Simulation summary

When Zn on Al's site next to interstitial H in alpha-Al2O3 (R-3c) (net spin 1 μB at charge +1 and 0 μB at charge 0) is calculated with DFT-HSE06, the total mass-weighted distortion ΔQ (+1/0) is 2.00 amu^½ Å and the ΔR_max between charge states +1 and 0 is 0.16 Å.

We ran DFT-r2SCAN on substitutional Re on the Ni site in amorphous Ni50Zr50 (arithmetic mean over sites) (remark: a learned potential made the glass) and found that its QTAIM charge of Re is -2.06 e, its Bader region volume of the Re atom is 25.8 Å3, its magnetic moment on Re is 0 μ_B and its first-neighbour distance of the Re atom is 2.55 Å.

When Hg on the Ga site (Hg_Ga) in wurtzite gallium mononitride (charge +1, spin 1, about Cs symmetry, nucleus: N with 3 Ga at 1.91 to 1.95 Å and 1 Hg at 2.12 Å, 3.57 Å from the atom with the most spin, mean of 2 alike) is calculated with r2SCAN on HSE06 geometries, the ¹⁴N quadrupole coupling constant e²qQ/h is 1.12 MHz and the atomic spin population (Voronoi partitioning) is 0.143 electrons.

When a substitutional C dopant neighboring a substitutional P dopant (C_Ge–P_Ge) in germanium-I (spin magnetic moments of 1 and 0 μB in charge states 0 and -1, respectively) is calculated with HISS (remark: the pair isn't bound at some charges; such values missed their lab check), the E_rel (q = 0, from the q = -1 geometry) is 0.16 eV, the Huang–Rhys factor in charge state 0, starting from the geometry of charge state -1 is 7.0, the ħω_eff, charge state q = 0, along the 0/-1 configuration coordinate is 24 meV, the E_rel (q = -1, from the q = 0 geometry) is 0.17 eV, the Huang–Rhys factor in charge state -1, starting from the geometry of charge state 0 is 6.7 and the ħω_eff, charge state q = -1, along the 0/-1 configuration coordinate is 25 meV.

We ran r2SCAN molecular dynamics on the recoil ejection of Hf from the surface of fluorine-modified reconstructed m-HfO2(001), with O replaced by 2 F (0.9 per 100 Å²) (kick along the outward normal to the Hf atom, which has 5 Hf-O and 1 Hf-F bonds to the surface and lies 1.20 Å below the highest atom, 1.06 nm² cell at 0 K, one trajectory after a recoil of 18.36 eV, the departing fragment being the kicked atoms with any ligands that hung on them, less any that have broken away) and found that its surface-ward force on the departing fragment at 13.32 fs is 5.24 eV/Å, its surface-ward force on the departing fragment at 24.37 fs is 5.64 eV/Å, its surface-ward force on the departing fragment at 38.99 fs is 4.69 eV/Å, its surface-ward force on the departing fragment at 52.48 fs is 2.77 eV/Å, its surface-ward force on the departing fragment at 70.02 fs is 5.97 eV/Å and its surface-ward force on the departing fragment at 89.62 fs is 3.85 eV/Å.

When an O atom (bonded to 3 In; 3.70 Å from the defect) at interstitial H (charge +1; as a hydroxyl; nearest metals Zn at 2.4 Å, In at 2.7 Å, In at 2.8 Å, In at 3.0 Å and In at 3.5 Å) in amorphous In-Zn oxide (In:Zn = 5:1) is calculated with DFT-r2SCAN (remark: such values missed their lab check; a learned potential made the glass), the oxygen-17 quadrupolar coupling C_Q is 4.54 MHz and the asymmetry η_Q of the quadrupole coupling tensor is 0.82.

We ran DFT-HSE06 on Li on Be's site next to a vacancy of O in wurtzite BeO (P63mc) (in its lowest form at each charge) (remark: not checked against measurements) and found that its donor level (+/0) above E_v is 4.58 eV, its pressure coefficient of the (+1/0) charge transition level with respect to the valence band edge is -18 meV/GPa and its rate of change with pressure of E_C − E_T for the (+1/0) level is 68 meV/GPa.

We ran HSE06 on r2SCAN geometries on an O atom (of a hydroxyl; neighbours In at 2.19 Å (which has 6 O), In at 2.22 Å (6 O), In at 2.25 Å (6 O); H at 1.012 Å; 1.01 Å from the defect) at interstitial H (charge +1; as a hydroxyl; nearest metals In at 2.6 Å, In at 2.7 Å, In at 2.8 Å, In at 2.9 Å and In at 3.0 Å) in a-In-Zn-O (cation ratio In:Zn = 2:1) (remark: such values missed their lab check; a learned potential made the glass) and found that its oxygen-17 quadrupolar coupling C_Q is -4.27 MHz and its asymmetry η_Q of the quadrupole coupling tensor is 0.27.

We ran DFT-r2SCAN on Zn2SnO4 (P4122) with Ce on 12.5% of the Sn sites (1.5×10²¹ cm⁻³) (periodic array of neutral dopants, at the undoped r2SCAN lattice, no spin-orbit coupling) (remark: not checked against measurements) and found that its number of free carriers per dopant atom in the host bands is 0.00.

When the band of the antisymmetric deformation of CH3 bonded to O (4 modes per cell) at the reacting site after the step O-Hf(OMe)3* → O-HfH(OMe)2* + H2C=O (earlier: Hf(OMe)4 monomer binds at O-H and loses OMe as MeOH) on α-cristobalite SiO2(101) with a single-silanol density of 4.9 nm⁻² (in-plane cell area of 1.6 nm²) is calculated with DFT-PBEsol (remark: not checked against measurements; another conformer than in r2SCAN+rVV10; the product may have lower forms; rough, from few k-points), the per-cell infrared absorption intensity summed over x and y in the surface plane is 18 km/mol.

We ran r2SCAN on HSE06 geometries on Tc on the Zr site (Tc_Zr) in monoclinic zirconium(IV) oxide (P2_1/c, #14) (charge -3, spin 1, about C1 symmetry, nucleus: Zr with 7 O at 2.13 to 2.30 Å and 1 Tc at 2.71 Å, 2.71 Å from the atom with the most spin) (remark: hardly checked against measurements for such a metal; this charge is never the stable one; the ground state is unsure; the isotropic part is numerically unsure by about 3 MHz; the isotropic part lacks core polarization; in a test radical the isotropic part was over 25% off the all-electron value) and found that its a_iso(⁹¹Zr) is -0.42 MHz.

We ran PBEsol on r2SCAN geometries on Mn on the Zr site (Mn_Zr) in zirconium(IV) carbide (ZrC) (Fm-3m, #225) (remark: not checked against measurements) and found that its Mn impurity formation energy, referenced to bulk Mn and bulk Zr is 3.94 eV.

We ran rev-vdW-DF2 on an ordered monolayer of the sulfonic acid C8H18O3S (R-SO3H → RSO3* + H*, R = octyl, H* on a surface anion) on adsorbate-free rutile-type TiO2(110) (packing density 5.23 molecules/nm², 2 per supercell) (remark: this kind of calculation missed its lab check; sensitive to the slab's thickness; such changes were mostly too negative; not every molecule is bonded to the surface; protons moved, so the layer isn't quite the equation's product) and found that its work function shift relative to the uncoated surface, from the vacuum potential step in the absence of band bending is -0.95 eV.

We ran transition-state theory with Eckart tunneling on PBE0-D3(BJ)//ωB97X-D3(BJ) on the homogeneous gas-phase protolytic reaction between Ta(CH3)Cl2I2 and HI producing TaCl2I3 and CH4 (remark: the same calculation in ωB97M-V missed its lab check on rates) and found that its log10(k_∞/cm³ molecule⁻¹ s⁻¹) at 100 °C is -18.5, its log10(k_∞/cm³ molecule⁻¹ s⁻¹) at 200 °C is -17.7, its log10(k_∞/cm³ molecule⁻¹ s⁻¹) at 300 °C is -17.1 and its log10(k_∞/cm³ molecule⁻¹ s⁻¹) at 400 °C is -16.7.

When O in an interstitial position (O_i) in platinum monosilicide (PtSi) (Pnma, #62) is calculated with PBEsol + defect scattering theory (remark: not checked against measurements; the crystal distorts easily, so it may depend on the cell; may depend on the cell's size; another form has nearly the same energy), the orientationally averaged specific residual resistivity (dilute limit) is 40.2 μΩ cm per at.%, the dρ_0,a/dc (c → 0) is 30.2 μΩ cm per at.%, the Δρ_0,b/c in the dilute limit is 37.6 μΩ cm per at.% and the out-of-plane (c-axis) residual resistivity per at.%, dilute limit is 52.9 μΩ cm per at.%.

We ran DFT-r2SCAN on V_O + 2 F near the a-Al2O3/a-InGaZnO4 interface (d_int = 6.6 Å (in a-InGaZnO4, from interface #2)) (remark: one site in one model; a lower structure may be missing; not checked against measurements) and found that its F binding energy, positive when bound, referenced to 2 separate F_i 6.3 Å into a-InGaZnO4, E_F at the VBM of a-InGaZnO4 is 1.86 eV.